First-principles data

crystal & symmetry & system & functional & result \\
\hline
monoclinic CoTi2S4 & C2/m & (0 1 0) surface plane, 6.6 Å thin film & PBEsol+DMFT & largest lasting moment of a d shell in the paramagnet 0.665 μB; largest instantaneous moment of a d shell 1.544 μB; mass enhancement of the quasiparticles 1.666 \\
orthorhombic Ti2Ta2Pt4Al5Cu3 & Fmm2 & - & DFT (PBEsol) & density of states within about 0.4 eV of the Fermi level 0.647 states/eV per atom \\
MgHf2C & R-3m & - & r2SCAN meta-GGA & lattice constant a 3.275 Å; lattice constant c 23.29 Å \\
rhombohedral Sc4Zn3Al & R-3m & - & HSE06 hybrid DFT & density of states within about 0.4 eV of the Fermi level 0.501 states/eV per atom \\